Simulation summary

2H delafossite copper gallium oxide by GGA-PBE → min. optical phonon freq. at Γ (imag. as negative) 50.71 cm-1, ε∞ (isotropic average) 5.797, n∞ (orientational average) 2.408